Calculated properties

unsupported 6-cation-layer (010) slab cleaved from ferroelectric o-Hf0.5Zr0.5O2 (Pca21), polar axis along c, alternating Hf and Zr planes, 2 H2O adsorbed per 27 Å² surface cell on each side | r²SCAN+rVV10 (remark: not checked against measurements) | in-plane surface stress τ in the direction of the 5.06 Å cell vector (positive in tension): -1.16 N/m | surface stress perpendicular to the 5.06 Å cell edge (tensile positive): -1.62 N/m | magnitude of the surface stress fxy (x along the 5.06 Å cell edge): 0.13 N/m